Computed values

When Si3N4 (P63/m) (β-Si3N4-type structure, in shear on (01-10) along [2-1-10], other stresses relaxed) is calculated with r2SCAN meta-GGA (remark: past the peak, where the crystal may have given way), the interatomic distance of the most elongated Si-N neighbor pair at 20.6% applied shear strain is 1.790 Å.